DFT results

According to PBE, ordered Ge1.5Si1.5N4 (No. 146) has a theoretical band gap of 3.11 eV.
According to PBEsol, InAl2As3 (No. 156) has a theoretical band gap of 0.79 eV.